DFT results

Calculations on ordered Hg$_{0.6}$Cd$_{0.4}$Te (R-3m) with r²SCAN yield a cell volume per atom of 28.4 Å3/atom.

With LAK, we obtain for Nb$_{2}$RuIrO$_{8}$ (Imm2) a calculated energy band gap of 0.22 eV.

Calculations on LuCo (Cmcm) with PBEsol yield a density of states within about 0.2 eV of the Fermi energy of 0.898 states/eV per atom and a ⟨v$_{F}$⟩ of 1.798 10⁵ m/s.

With SevenNet-l3i5 (machine-learned potential), we obtain for delafossite ScAgO2 (R-3m) a stiffness matrix element C44 of 9.92 GPa and a Poisson's ratio (Hill) of 0.379.

Calculations on ordered Sr$_{2}$Ir$_{2}$GaSi$_{0.5}$Ge$_{0.5}$ (I4mm) with HISS+SOC yield a density of states within about 0.4 eV of the Fermi energy of 0.396 states/eV per atom.

Calculations on AgRu2Al3In (Amm2) (+3.6% biaxial strain in the (001) plane, other dimensions held) with PBEsol yield a density of states within about 0.4 eV of the Fermi energy of 0.470 states/eV per atom, a strain energy of 35.64 meV per atom and a mean in-plane stress σ$_{∥}$ (positive = tensile) of 9.518 GPa.

With PBEsol, we obtain for Ba$_{2}$VO$_{3}$ (C2/m) a crystal density of 6.664 g/cm^3, an average nearest-neighbor distance of 2.431 angstrom, a lattice parameter a of 6.039 angstrom, a unit-cell edge length b of 3.516 angstrom, a unit cell dimension c of 8.769 angstrom and a ∠(a, c) of the conventional cell of 90.19 °.

With rVV10, we obtain for NbW$_{4}$PtAl$_{2}$ (Pm) a density of states within about 0.2 eV of the Fermi energy of 0.604 states/eV per atom.

With EV93, we obtain for SrRuCoO$_{6}$ (P312) a magnetization M of 0.11 Bohr magnetons per atom.

With GW (G₀W₀@r2SCAN), we obtain for Sr2AgO2I (R-3m) a calculated energy band gap of 4.27 eV.

Calculations on Cs$_{2}$LiYI$_{6}$ (Fm-3m) (ε_[110] = +1%, uniaxial) with B1WC yield a cell volume per atom of 41.2 Å3/atom.

Calculations on Ti$_{2}$MoGe$_{2}$ (P4/mbm) with AM05 yield a calculated energy band gap of 0.00 eV.

With HSE06, we obtain for MgPd$_{4}$O$_{8}$ (R-3m) a density of states within about 0.4 eV of the Fermi energy of 0.351 states/eV per atom.

Calculations on Sc$_{3}$CrHf$_{3}$N$_{8}$ (R-3m) with PBEsol yield a formation energy from the elements of -1.74 eV atom⁻¹.

With r²SCAN, we obtain for MnFe$_{4}$Pt$_{3}$ (Pmm2) (remark: not the ground state) a density of states within about 0.2 eV of the Fermi energy of 0.697 states/eV per atom, a spin polarization around the Fermi energy of -54.55 % and a highest spin moment of any atom of 3.568 μB.

Calculations on Ti$_{3}$Si (Fm-3m) with HSE06 yield a cell volume per atom of 15.4 Å3/atom.

With HSE06, we obtain for Cs$_{2}$CdSe$_{2}$ (Ibam) a cell volume per atom of 39.3 Å3/atom.

Calculations on ZrNbN (P4/nmm) with optB86b-vdW yield a density of states within about 0.2 eV of the Fermi energy of 0.478 states/eV per atom.

With PET-OMAD-S (machine-learned potential), we obtain for TiMoCN (P4/mmm) a shear modulus (VRH average) of 136.5 GPa, a VRH Young's modulus of 349.0 GPa, a stiffness matrix element C11 of 400.0 GPa, a stiffness matrix element C12 of 250.4 GPa, a stiffness matrix element C13 of 108.9 GPa and a stiffness matrix element C33 of 631.4 GPa.

With EAM (force field), we obtain for AuCu$_{3}$ (I4/mmm) (ε_[001] = +3%, uniaxial) a strain energy of 3.092 meV per atom and a uniaxial tensile stress (negative in compression) of 2.633 GPa.

Calculations on GeSi$_{3}$C$_{3}$ (R3m) (at p = 10 GPa) with r²SCAN yield a change in cell volume of -6.998 %.

With r2SCAN-L, we obtain for Zr2VAl3 (R-3m) (spins alternating (0001) planes) a density of states within about 0.4 eV of the Fermi energy of 0.605 states/eV per atom and a highest spin moment of any atom of 1.738 μB.

Calculations on Co$_{4}$PtPd$_{2}$Ni$_{3}$ (P4mm) (at p = 10 GPa) with HSE06 (remark: doubtful: the run may have ended in a false, metastable or unconverged electronic or spin state) yield a density of states within about 0.2 eV of the Fermi energy of 0.491 states/eV per atom, a spin polarization around the Fermi energy of -54.05 % and a highest spin moment of any atom of 2.199 μB.

With PBEsol, we obtain for WRu2Ni (P4/mmm) a density of states within about 0.2 eV of the Fermi energy of 0.605 states/eV per atom, a ⟨v$_{F}$⟩ of 4.513 10⁵ m/s, a shear modulus (VRH average) of 165.7 GPa, a VRH Young's modulus of 423.7 GPa, a stiffness matrix element C11 of 489.8 GPa and a stiffness matrix element C12 of 194.2 GPa.

Calculations on USn3 (P4/mmm) (+1.5% biaxial strain in the (110) plane) with r²SCAN yield a density of states within about 0.4 eV of the Fermi energy of 0.681 states/eV per atom and a highest spin moment of any atom of 2.439 μB.

With SevenNet-l3i5 (machine-learned potential), we obtain for NaGaAsH (P6$_{3}$mc) a stiffness matrix element C44 of 10.87 GPa, a Poisson's ratio (Hill) of 0.292, a polycrystalline longitudinal elastic wave velocity v$_{l}$ of 3.835 km/s, a transverse sound velocity v$_{t}$ of the polycrystalline aggregate of 2.077 km/s and a Debye temperature Θ$_{D}$ from the average sound velocity of 257.6 K.

With r²SCAN, we obtain for CuNbS$_{3}$ (C2/m) (remark: doubtful: the gap is so narrow that the bands may be inverted) a m$_{e}$* of 0.61 m0.

Calculations on Co$_{2}$RuNi$_{2}$Al$_{5}$ (P4mm) with PBEsol yield a calculated energy band gap of 0.00 eV.

Calculations on ordered MgSe$_{0.125}$Te$_{0.875}$ (Pmm2) with HSE06 yield a lattice parameter a of 4.529 angstrom, a unit-cell edge length b of 9.061 angstrom, a unit cell dimension c of 12.77 angstrom, a crystal density of 3.697 g/cm^3, an average nearest-neighbor distance of 2.743 angstrom and a smallest first-neighbour distance of selenium of 2.613 angstrom.

With HSE06, we obtain for Mg$_{4}$ZnCdO$_{6}$ (C2) (ε_[010] = -1%, uniaxial) a lattice parameter a of 5.329 angstrom, a unit-cell edge length b of 9.060 angstrom, a unit cell dimension c of 5.307 angstrom, a crystal density of 5.119 g/cm^3, an average nearest-neighbor distance of 2.076 angstrom and a smallest first-neighbour distance of cadmium of 2.243 angstrom.

With r²SCAN, we obtain for TlNa$_{4}$Cl$_{5}$ (Immm) a cell volume per atom of 24.7 Å3/atom.

With PBEsol+DMFT, we obtain for Hf$_{4}$MoC$_{2}$N$_{3}$ (I4mm) a max. long-lived d moment (PM state) of 0.142 μB, a maximum instantaneous local moment of a d shell of 1.737 μB and an effective mass enhancement of 1.063.